Computed values

| formula | symmetry | theory | calculated E_gap [eV] |
|---|---|---|---|
| F5SrY | C2/c | GW (G₀W₀@r2SCAN) | 11.6 |
| Ba3Pd2ThO9 | P-3m1 | r²SCAN | 0.6 |
| AcScPuO6 | P-31c | HSE06 | 2.6 |
| Li6Nb2O7 | P-1 | HSE06 | 1.3 |
| AgCdCl4 | P21/c | HSE06 | 1.5 |
| Sc2SrTe4 | Cmcm | HSE06 | 0.7 |
| CsLaHgS3 | Cmcm | HSE06 | 3.0 |
| Ba2Pd6SbAs | R-3m | r²SCAN | 0.0 |
| ordered HfI1.5Br1.5 | P-62m | HSE06 | 0.6 |
| Hf4NiSi | P4/mcc | r²SCAN | 0.0 |
| GeMnRu | P-62m | r²SCAN | 0.0 |
| C8H6Cl2LiN2O5 | P-1 | HSE06 | 1.2 |